Computed values

According to r2SCAN+rVV10, the reaction Al* + 3 F* + 3 HCOOH(g) → Al vacancy + Al(HCOO)3(g) + 3 HF(g) at a top Al atom (originally bonded to 3 O and 3 F) on (0001) surface of fluorinated α-Al$_2$O$_3$, 15.3 F atoms/nm² (lateral cell area of 1.37 nm²) (remark: this method missed its lab check on which materials etch) has an overall reaction energy per atom removed of 4.65 eV. According to rev-vdW-DF2//r2SCAN+rVV10, the reaction Al* + 3 F* + 2 Si(CH3)3(OCH3)(g) → Al vacancy + AlF(OCH3)2(g) + 2 SiF(CH3)3(g) at a top Al atom (originally bonded to 4 F and 2 O) on amorphous AlOF (in a rebuilt form of the surface, 1.39 nm² cell) (remark: r2SCAN+rVV10 missed its lab check on which materials etch; one site of one small amorphous model) has an overall reaction energy per atom removed of 4.62 eV.